## Ba2 F1 N1 (P3̄m1), ε_biax = +4.5% in the (0001) plane
CHGNet 0.3.0 (machine-learned potential) results
mean atomic volume: 26 Å³/atom

## Hf1 Sn3 Te8 (P2/m)
vdW-DF results
density of electronic states g(E) within roughly 0.4 eV on either side of the Fermi level: 0.518 states/eV per atom

## CoNi2Si6 (I4/mmm)
DFT-PBE results
mean atomic volume: 13 Å³/atom

## Al1 B3 N2 P2 (P6̄m2)
GFN1-xTB (tight binding) results
wavenumber of the lowest-lying optical phonon at the Brillouin zone centre (negative if imaginary): -225.9 1/cm